[DFT (r2SCAN)] InGaZnO4 in a low-density amorphous state at 5.24 g/cm³, Zn atom (bonded to 5 O; 3.77 Å from the defect) at interstitial H (charge +1; as a hydroxyl; nearest metals Zn at 2.5 Å, Zn at 2.6 Å, Zn at 2.6 Å, In at 2.7 Å and In at 3.2 Å) (remark: not checked against measurements; a learned potential made the glass; includes a lasting rearrangement of the glass; without the cell's charged background, about 0.2 eV higher per unit of positive charge; with the core hole its sign may differ): initial-state Zn 1s binding-energy shift (relative to its element's mean in the defect-free film) = 0.14 eV, initial-state Zn 1s binding-energy shift (relative to the same atom without the defect) = 0.09 eV
[rev-vdW-DF2] Cu_4/α-cristobalite SiO2(101) with 4.9 single Si–OH groups per nm², lowest total energy among the structures sampled, no cluster-surface reaction (remark: the same calculation in r2SCAN+rVV10 missed its lab check; may include a change of the surface itself; the flat form isn't level): energy to detach one atom as an isolated adatom = 2.11 eV